When an O atom (in a molecule with no bond to the surface; bonded to H and C; accepting an H bond from O, donating an H bond to O) of intact adsorbed MeOH on TiN(111) covered by 2/3 ML O + 1/3 ML OH, both on the N sites that continue the bulk lattice (at a coverage of 1.08/nm²) is calculated with PBEsol ΔSCF on r2SCAN+rVV10 geometries (remark: its lab check passed, but had no case like this; an idealized termination; the hole is probably overscreened in this small cell), the O 1s BE (vs. E_F, one-point calibration to experiment) is 533.53 eV.
When an O atom (bonded to 2 Hf at 2.11 to 2.33 Å, 1 Zr at 2.21 Å and 1 La at 2.36 Å; bonded to the added La; 4.1 Å into the orthorhombic Hf0.5Zr0.5O2 from the electrode's outer plane that the polarization points away from) at La on Zr's site (2.9 Å into the orthorhombic Hf0.5Zr0.5O2 from the electrode's outer plane that the polarization points away from) in a stack of TiN(111)/o-Hf0.5Zr0.5O2/TiN(111) heterostructure with extra O at an areal density of 5.6 nm⁻² is calculated with r2SCAN ΔSCF (remark: atoms' shifts narrowly missed their lab check; one small model of the interface; the oxide has a head-to-head domain wall; the oxide's binding energies are probably too high), the Fermi-level-referenced O 1s binding energy (calibrated with one measured line) is 531.33 eV.
We ran RPBE ΔSCF on r2SCAN+rVV10 geometries on an O atom (bonded to C and Ti, and to Si of the surface; one of 3 alike) of intact adsorbed Ti(OMe)4 on bare CoSi2(111), ending in a Si-Co-Si trilayer (coverage 0.91 per nm²) (remark: its lab check passed, but had no case like this) and found that its O 1s BE (vs. E_F, one-point calibration to experiment) is 532.76 eV.
When a surface O atom (bonded to H and Zr, and to Hf of the adsorbate; donating an H bond to O; 0.9 Å above the adsorbate-free surface's top heavy atom) beside reacted HfCp2Cl2 (split into C10H10ClHf (on O) and Cl (on Zr)) on surface-hydroxylated m-ZrO2(-111) (4.5 OH_br/nm²) (at a coverage of 0.75/nm²) is calculated with r2SCAN ΔSCF on r2SCAN+rVV10 geometries (remark: its lab check passed, but had no case like this; other products may be lower), the O 1s BE (vs. E_vac of the adsorbate-free surface, one-point calibration to experiment) is 536.34 eV, the O 1s chemical shift referenced to the substrate's own O 1s line is 1.68 eV, the initial-state term of ΔE_B(O 1s) relative to the substrate line is 0.93 eV and the final-state contribution to the O 1s core-level shift relative to the substrate peak is 0.75 eV.